Simulation summary

- Ag2Ir3O8 [#12]: DFT (r2SCAN) Ag 4d projected DOS at the Fermi level (states/eV per Ag atom) 0.21, Ir 5d projected DOS at the Fermi level (states/eV per Ir atom) 0.85, O 2p projected DOS at the Fermi level (states/eV per O atom) 0.28
- ScNiRuSi2 [I-4m2]: DFT (r2SCAN) Sc 3d projected DOS at the Fermi level (states/eV per Sc atom) 0.80, Ni 3d projected DOS at the Fermi level (states/eV per Ni atom) 0.33, Ru 4d projected DOS at the Fermi level (states/eV per Ru atom) 0.56, Si 3p projected DOS at the Fermi level (states/eV per Si atom) 0.21
- La4CuTe3 [#13]: r2SCAN+rVV10 La 5d projected DOS at the Fermi level (states/eV per La atom) 0.95, La 4f projected DOS at the Fermi level (states/eV per La atom) 0.10, Cu 3d projected DOS at the Fermi level (states/eV per Cu atom) 0.063, Te 5s projected DOS at the Fermi level (states/eV per Te atom) 0.006, Te 5p projected DOS at the Fermi level (states/eV per Te atom) 0.071
- LaNiN3 [#65]: DFT (r2SCAN) La 5d projected DOS at the Fermi level (states/eV per La atom) 0.052, La 4f projected DOS at the Fermi level (states/eV per La atom) 0.020, Ni 3d projected DOS at the Fermi level (states/eV per Ni atom) 0.17, N 2p projected DOS at the Fermi level (states/eV per N atom) 0.10
- Cu5Ge2 [#63]: DFT (r2SCAN) Cu 3d projected DOS at the Fermi level (states/eV per Cu atom) 0.12, Ge 4s projected DOS at the Fermi level (states/eV per Ge atom) 0.064, Ge 4p projected DOS at the Fermi level (states/eV per Ge atom) 0.55
- La6Co3Ga [#11]: DFT (r2SCAN) La 5d projected DOS at the Fermi level (states/eV per La atom) 0.77, La 4f projected DOS at the Fermi level (states/eV per La atom) 0.076, Co 3d projected DOS at the Fermi level (states/eV per Co atom) 0.26, Ga 4s projected DOS at the Fermi level (states/eV per Ga atom) 0.024, Ga 4p projected DOS at the Fermi level (states/eV per Ga atom) 0.87
- MgPd2Au6 [#136]: DFT (r2SCAN) Pd 4d projected DOS at the Fermi level (states/eV per Pd atom) 0.24, Au 5d projected DOS at the Fermi level (states/eV per Au atom) 0.075
- LaCuGa3 [#119]: DFT (r2SCAN) La 5d projected DOS at the Fermi level (states/eV per La atom) 0.44, La 4f projected DOS at the Fermi level (states/eV per La atom) 0.075, Cu 3d projected DOS at the Fermi level (states/eV per Cu atom) 0.085, Ga 4s projected DOS at the Fermi level (states/eV per Ga atom) 0.016, Ga 4p projected DOS at the Fermi level (states/eV per Ga atom) 0.20
- Ba2AgIn4Ga3 [#115]: DFT (r2SCAN) Ba 5d projected DOS at the Fermi level (states/eV per Ba atom) 0.33, Ag 4d projected DOS at the Fermi level (states/eV per Ag atom) 0.058, In 5s projected DOS at the Fermi level (states/eV per In atom) 0.045, In 5p projected DOS at the Fermi level (states/eV per In atom) 0.30, Ga 4s projected DOS at the Fermi level (states/eV per Ga atom) 0.023, Ga 4p projected DOS at the Fermi level (states/eV per Ga atom) 0.23
- YbAl2Si2 [#164]: DFT (r2SCAN) Yb 5d projected DOS at the Fermi level (states/eV per Yb atom) 0.19, Yb 4f projected DOS at the Fermi level (states/eV per Yb atom) 1.23, Al 3p projected DOS at the Fermi level (states/eV per Al atom) 0.060, Si 3p projected DOS at the Fermi level (states/eV per Si atom) 0.13
- NbFe4Pt [#216]: DFT (r2SCAN) Nb 4d projected DOS at the Fermi level (states/eV per Nb atom) 0.53, Fe 3d projected DOS at the Fermi level (states/eV per Fe atom) 0.28, Pt 5d projected DOS at the Fermi level (states/eV per Pt atom) 0.13
- MoGa2 [#63]: DFT (r2SCAN) Mo 4d projected DOS at the Fermi level (states/eV per Mo atom) 0.75, Ga 4s projected DOS at the Fermi level (states/eV per Ga atom) 0.001, Ga 4p projected DOS at the Fermi level (states/eV per Ga atom) 0.039
- Sr2MgCu4Ga3 [P-4m2]: DFT (r2SCAN) Sr 4d projected DOS at the Fermi level (states/eV per Sr atom) 0.64, Cu 3d projected DOS at the Fermi level (states/eV per Cu atom) 0.13, Ga 4s projected DOS at the Fermi level (states/eV per Ga atom) 0.054, Ga 4p projected DOS at the Fermi level (states/eV per Ga atom) 0.84
- Nb5Mo4Rh [#123]: DFT (r2SCAN) Nb 4d projected DOS at the Fermi level (states/eV per Nb atom) 0.41, Mo 4d projected DOS at the Fermi level (states/eV per Mo atom) 0.55, Rh 4d projected DOS at the Fermi level (states/eV per Rh atom) 0.60
- Hf2Nb4Al3C3 [#15]: DFT (r2SCAN) Hf 5d projected DOS at the Fermi level (states/eV per Hf atom) 0.38, Nb 4d projected DOS at the Fermi level (states/eV per Nb atom) 0.56, Al 3p projected DOS at the Fermi level (states/eV per Al atom) 0.14, C 2p projected DOS at the Fermi level (states/eV per C atom) 0.067
- YAu2Ga3 [#12]: DFT (r2SCAN) Y 4d projected DOS at the Fermi level (states/eV per Y atom) 0.62, Au 5d projected DOS at the Fermi level (states/eV per Au atom) 0.082, Ga 4s projected DOS at the Fermi level (states/eV per Ga atom) 0.055, Ga 4p projected DOS at the Fermi level (states/eV per Ga atom) 0.30
- NpRh3 [#221]: DFT (r2SCAN) Np 6d projected DOS at the Fermi level (states/eV per Np atom) 0.37, Np 5f projected DOS at the Fermi level (states/eV per Np atom) 1.12, Rh 4d projected DOS at the Fermi level (states/eV per Rh atom) 0.81
- Bi2MnPd3O8 [#2]: r2SCAN+U Bi 6s projected DOS at the Fermi level (states/eV per Bi atom) 0.019, Bi 6p projected DOS at the Fermi level (states/eV per Bi atom) 0.033, Mn 3d projected DOS at the Fermi level (states/eV per Mn atom) 0.88, Pd 4d projected DOS at the Fermi level (states/eV per Pd atom) 0.35, O 2p projected DOS at the Fermi level (states/eV per O atom) 0.17
- Sc2FePt3Si4 [#115]: DFT (r2SCAN) Sc 3d projected DOS at the Fermi level (states/eV per Sc atom) 0.77, Fe 3d projected DOS at the Fermi level (states/eV per Fe atom) 1.19, Pt 5d projected DOS at the Fermi level (states/eV per Pt atom) 0.17, Si 3p projected DOS at the Fermi level (states/eV per Si atom) 0.22
- Mg3Cu2Zn7 [R-3m]: DFT (r2SCAN) Cu 3d projected DOS at the Fermi level (states/eV per Cu atom) 0.047, Zn 3d projected DOS at the Fermi level (states/eV per Zn atom) 0.005
- Ca5Rh2Sb [I4/mcm]: DFT (r2SCAN) Ca 3d projected DOS at the Fermi level (states/eV per Ca atom) 0.27, Rh 4d projected DOS at the Fermi level (states/eV per Rh atom) 0.24, Sb 5s projected DOS at the Fermi level (states/eV per Sb atom) 0.032, Sb 5p projected DOS at the Fermi level (states/eV per Sb atom) 0.25
- Hf2Rh9Sn [#123]: DFT (r2SCAN) Hf 5d projected DOS at the Fermi level (states/eV per Hf atom) 0.39, Rh 4d projected DOS at the Fermi level (states/eV per Rh atom) 0.71, Sn 5s projected DOS at the Fermi level (states/eV per Sn atom) 0.078, Sn 5p projected DOS at the Fermi level (states/eV per Sn atom) 0.22
- LaRhBi2 [#15]: r2SCAN+rVV10 La 5d projected DOS at the Fermi level (states/eV per La atom) 0.69, La 4f projected DOS at the Fermi level (states/eV per La atom) 0.077, Rh 4d projected DOS at the Fermi level (states/eV per Rh atom) 0.64, Bi 6s projected DOS at the Fermi level (states/eV per Bi atom) 0.026, Bi 6p projected DOS at the Fermi level (states/eV per Bi atom) 0.36
- CaAuSn2 [#63]: DFT (r2SCAN) Ca 3d projected DOS at the Fermi level (states/eV per Ca atom) 0.26, Au 5d projected DOS at the Fermi level (states/eV per Au atom) 0.075, Sn 5s projected DOS at the Fermi level (states/eV per Sn atom) 0.053, Sn 5p projected DOS at the Fermi level (states/eV per Sn atom) 0.29
- Ta4Ru2N [#227]: DFT (r2SCAN) Ta 5d projected DOS at the Fermi level (states/eV per Ta atom) 0.26, Ru 4d projected DOS at the Fermi level (states/eV per Ru atom) 0.32, N 2p projected DOS at the Fermi level (states/eV per N atom) 0.030
- Y4GeSb2Te [#10]: r2SCAN+rVV10 Te 5p projected DOS at the Fermi level (states/eV per Te atom) 0.036
- Fe3Co5 [#65]: DFT (r2SCAN) Fe 3d projected DOS at the Fermi level (states/eV per Fe atom) 0.50, Co 3d projected DOS at the Fermi level (states/eV per Co atom) 0.61
- La2RuRh3P4 [#115]: DFT (r2SCAN) La 5d projected DOS at the Fermi level (states/eV per La atom) 0.58, La 4f projected DOS at the Fermi level (states/eV per La atom) 0.087, Ru 4d projected DOS at the Fermi level (states/eV per Ru atom) 0.61, Rh 4d projected DOS at the Fermi level (states/eV per Rh atom) 0.31, P 3p projected DOS at the Fermi level (states/eV per P atom) 0.23
- NdCdGa [#189]: DFT (r2SCAN) Nd 5d projected DOS at the Fermi level (states/eV per Nd atom) 0.25, Cd 4d projected DOS at the Fermi level (states/eV per Cd atom) 0.003, Ga 4s projected DOS at the Fermi level (states/eV per Ga atom) 0.002, Ga 4p projected DOS at the Fermi level (states/eV per Ga atom) 0.094
- BaScO3 [#221]: DFT (r2SCAN) Ba 5d projected DOS at the Fermi level (states/eV per Ba atom) 0.073, Sc 3d projected DOS at the Fermi level (states/eV per Sc atom) 0.060, O 2p projected DOS at the Fermi level (states/eV per O atom) 1.07
- VNi3Pt12 [#123]: DFT (r2SCAN) V 3d projected DOS at the Fermi level (states/eV per V atom) 1.33, Ni 3d projected DOS at the Fermi level (states/eV per Ni atom) 1.58, Pt 5d projected DOS at the Fermi level (states/eV per Pt atom) 0.95
- TbAuGe [#186]: DFT (r2SCAN) Tb 5d projected DOS at the Fermi level (states/eV per Tb atom) 0.25, Au 5d projected DOS at the Fermi level (states/eV per Au atom) 0.031, Ge 4s projected DOS at the Fermi level (states/eV per Ge atom) 0.005, Ge 4p projected DOS at the Fermi level (states/eV per Ge atom) 0.051